[DFT (PBEsol)] Mg₃Hg₂S₄Se (I4̄m2, #119): CBM effective mass = 0.14 m₀
[r2SCAN meta-GGA] Au4TeSeS6 (P1) (remark: doubtful: two programs disagree under PBEsol): average distance from each atom to its closest neighbor = 2.280 Å, lattice constant c = 8.029 Å